Calculated properties

Mg2SiS4 in Fd-3m
functional: r2SCAN+rVV10
calculated minimum direct band gap: 1.72 eV

RbLiCa2I6 in P-1
functional: r2SCAN+rVV10
magnetization M: 0.00 μB per atom

Zr4SbN3 (0001) surface in P6_3/mmc
functional: r2SCAN
electron work function: 5.20 eV

Cu18MnIn9Ga7HfO36 in P3m1
functional: r2SCAN
enthalpy of formation: -1.43 eV per atom